Compound, Symmetry, Theory, Result
monoclinic As1 Ga3 S3, "Cm, no. 8", r2SCAN, electron mass (along b) 0.16 m_e; electron mass (along c) 0.17 m_e; electron mass (normal to the bc plane) 0.39 m_e
tetragonal Al1 Ni9 Si2, "P4/mmm, no. 123", r2SCAN, calculated band gap 0.00 eV